Rb4KF5 [I4/m], (001) surface, 11.1 Å film; hybrid DFT (HSE06); mean nearest-neighbor separation: 2.748 Å; film thickness (nucleus to nucleus): 8.477 Å; shortest interatomic contact: 2.681 Å
CaLa2Pd2 [P4/mbm]; DFT-PBEsol; density of states within about 0.2 eV of the Fermi energy: 0.852 states/eV per atom; G_Hill: 14.82 GPa; VRH Young's modulus: 41.05 GPa; elastic stiffness c11: 67.25 GPa; elastic stiffness c12: 54.91 GPa; elastic stiffness c13: 51.86 GPa
SmRh3C [No. 166]; DFT (r2SCAN); density of states within about 0.4 eV of the Fermi energy: 1.121 states/eV per atom; spin polarization around the Fermi energy: 73.03 %; maximum local spin moment: 5.328 Bohr magnetons
HfGe3O8 [No. 12], neutral H interstitial (H_i), 36-atom cell; optB88-vdW; calculated largest spacing between adjacent energy levels near the Fermi level: 2.311 eV; calculated energy gap between occupied and unoccupied states: 0.000 eV